Computed values

* Bi$_2$Sc$_2$Rb$_2$S (I4/mmm): optB88-vdW formation energy -1.14 eV per atom